## InTi4NiSe8 (space group F-43m), on the lattice of InCr4NiSe8
PET-OMat-S (machine-learned potential) results
isotropic shear modulus μ (Hill approximation): 25.26 GPa
Young's modulus E in the Hill approximation: 68.80 GPa
elastic tensor component C11: 115.7 GPa
elastic tensor component C12: 66.43 GPa
elastic tensor component C44: 25.69 GPa
Poisson's ratio (Hill): 0.362